A surface Ir atom (bonded to 9 Ir, and to N and Ti of the adsorbate; 0.2 Å above the adsorbate-free surface's top heavy atom; one of 2 alike) beside the adsorbed product of the step Ti(NMe2)4 → Ti(NMe2)3* + NMe2* on bare Ir(111) surface (surface concentration Γ = 0.98 nm⁻²) was studied in r2SCAN ΔSCF on r2SCAN+rVV10 geometries (remark: its lab check passed, but had no case like this; the product may have lower forms), where its Ir 4f7/2 core-level binding energy relative to E$_F$ (calibrated against one experimental peak) equals 60.72 eV, its ΔE$_B$(Ir 4f7/2) relative to the substrate line equals -0.09 eV, its Ir 4f7/2 CLS in the initial-state approximation, relative to the substrate peak equals -0.22 eV and its relaxation contribution to the Ir 4f7/2 chemical shift with respect to the substrate peak equals 0.13 eV.